First-principles data

## LiLa2CuO2S2 (P-4m2)
evGW0@r2SCAN results
calculated lowest direct band-gap energy E$_{dir}$: 3.528 eV

## MgZnSSe (P63mc), at 1 GPa
DFT-HSE06 results
calculated lowest direct band-gap energy E$_{dir}$: 3.181 eV

## Al$_2$AsGaP$_2$ (P3m1, trigonal)
M06-SX results
calculated lowest direct band-gap energy E$_{dir}$: 2.666 eV

## S$_3$Se$_3$Sn$_2$Ti (P3m1, trigonal), at 2 gigapascals
HSE06+D3(BJ) results
calculated lowest direct band-gap energy E$_{dir}$: 0.962 eV